Hg$_3$Pb$_2$S$_2$Te$_3$ (Cm) by MACE-MPA-0 (machine-learned potential) -> polycrystalline shear modulus in the Voigt-Reuss-Hill approximation 6.71 GPa, Young's modulus E in the Hill approximation 17.75 GPa, ν$_{VRH}$ 0.323, longitudinal wave speed c$_L$ in a polycrystal 1.938 km/s, polycrystalline shear wave velocity 0.991 km/s, Debye temperature from elastic constants 100.5 K